Simulation summary

We ran HSE06 on MgCdS2 in P-4m2 and found that its optical dielectric constant is 4.39, its optical index n is 2.10, its n_max − n_min is 0.007, its below-gap reflectance is 0.125 and its optical polarizability is 12.1 Å³ per formula unit.